First-principles data

When the Be<sub>Ge</sub> defect in diamond-cubic Ge (under the most favourable growth conditions for the dopant, Δμ_Be = 0 eV and Δμ_Ge = 0 eV relative to the elemental phases) is calculated with r2SCAN with HSE06 band edges + a hydrogenic model with r2SCAN's band mass (remark: an unsure finite-size correction; not checked against measurements), the formation energy with Fermi level at valence band top (charge 0) is 1.26 eV and the formation energy with Fermi level at valence band top (charge -1) is 1.27 eV.